{"formula": "YCuS2", "sg": "Pnma", "case": "chromium replacing copper", "xc": "HSE06", "(+1/0) CTL above the VBM [eV]": 0.95, "(+1/0) CTL below the CBM [eV]": 1.72}
{"formula": "Al0.756In0.244Sb", "sg": "F-43m", "case": "randomly mixed alloy", "xc": "HSE06", "theoretical energy gap [eV]": 1.69}
{"formula": "ZnAu2F8", "sg": "P21/c", "case": "antisite zinc on the gold sublattice", "xc": "r²SCAN with HSE06 band edges", "remark": "further charges may be stable", "free-to-bound emission linewidth at 300 K (electron capture in charge state 0) [eV]": 0.48}
{"formula": "MgGaF5", "sg": "C2221", "case": "hydrogen interstitial defect, under the most favorable growth conditions for the defect", "xc": "r²SCAN with HSE06 band edges", "formation energy with the Fermi level at midgap [eV]": 0.53}
{"formula": "BaNdGaO4", "sg": "P212121", "case": "gallium-site vacancy", "xc": "r²SCAN with HSE06 band edges", "remark": "further charges may be stable", "zero-phonon line energy E_ZPL for capture of an electron by the defect with charge -2 [eV]": 3.61, "relaxation energy for electron capture in charge state -2 [eV]": 1.15, "⟨ħω⟩ (e⁻ capture, initial q = -2) [meV]": 42, "lower limit of the Huang-Rhys parameter for electron capture at q = -2": 27.6, "classical NMP barrier (e⁻ capture, initial charge state -2) [eV]": 1.31, "free-to-bound emission peak (radiative electron capture, initial q = -2) [eV]": 2.45}
{"formula": "Ge5Te4S", "sg": "Imm2", "case": "S vacancy", "xc": "r²SCAN+rVV10 with HSE06 band edges", "remark": "further charges may be stable", "(0/-1) CTL above the VBM [eV]": 0.00, "(0/-1) CTL below the CBM [eV]": 0.55, "(-1/-2) CTL above the VBM [eV]": 0.00, "(-1/-2) CTL below the CBM [eV]": 0.55}
{"formula": "SrGe7P12", "sg": "R-3", "case": "(10-11) surface, ending in Sr over Ge and, on the other side, ending in Ge over P", "xc": "r2SCAN", "γ_avg [J m⁻²]": 0.55, "tensile surface stress averaged over both faces and all in-plane directions [N/m]": 0.2}
{"formula": "Sc2CuAl (1 0 0)", "sg": "P4/mmm", "case": "a half-occupied layer of CuAl termination above 2 Sc", "xc": "r2SCAN", "outward displacement of the outermost Cu atoms relative to the slab centre [angstrom]": -0.19, "outward displacement of the outermost Al atoms relative to the slab centre [angstrom]": -0.39}